the reaction Mo(CH2CHCH2)Cp(CO)2* → Mo(CH2CHCH2)(CO)2* + (Cp)* on Mo(321) precovered with 10.8 H per nm², 1.67 nm² cell / harmonic transition-state theory on rev-vdW-DF2 (remark: this method missed its lab check on clean surfaces' barriers; the barrier may be too high, as the path starts above the reactants' lowest state; may be too fast, as any rise to the separated fragments isn't counted) / log10 of the reaction probability per collision from the gas (300 °C, if the layer doesn't block it): 0.0
step (CH3)2NNH2* → CH3N(CH2)NH2* + H* on DMBD-precovered Ru(0001) (1.3 DMBD/nm²), 1.59 nm² cell, dmbd: 2,3-dimethylbutadiene / harmonic transition-state theory on optB88-vdW//rev-vdW-DF2 (remark: the same calculation in rev-vdW-DF2 missed its lab check on clean surfaces' barriers; any barrier to entering the layer is left out; may be too fast, as any rise to the separated fragments isn't counted) / log10 of the reaction probability per collision from the gas (300 °C, if the layer doesn't block it): 0.0
the reaction Rh(cod)(Cp)* → Rh(cod)* + (Cp)* on Rh(211) precovered with 7.3 CO per nm², 1.78 nm² cell, cod: 1,5-cyclooctadiene / harmonic transition-state theory on r2SCAN+rVV10//rev-vdW-DF2 (remark: the same calculation in rev-vdW-DF2 missed its lab check on clean surfaces' barriers; the slab's lower magnetic state isn't used; may be too fast, as any rise to the separated fragments isn't counted) / log10 of the reaction probability per collision from the gas (300 °C, if the layer doesn't block it): 0.0
the reaction Ir(C2H4)2(acac)* → Ir(CH3C(O)CC(CH3)O)(C2H4)2* + H* on Ir(111) precovered with 5.0 C2H5 per nm², 1.61 nm² cell, acac: acetylacetonate / harmonic transition-state theory on r2SCAN+rVV10//rev-vdW-DF2 (remark: the same calculation in rev-vdW-DF2 missed its lab check on clean surfaces' barriers; the barrier may be far too high, as the top wasn't joined to the reactant; any barrier to entering the layer is left out; no saddle, as the path falls straight to the products; may be too fast, as any rise to the separated fragments isn't counted) / log10 of the reaction probability per collision from the gas (300 °C, if the layer doesn't block it): -16.8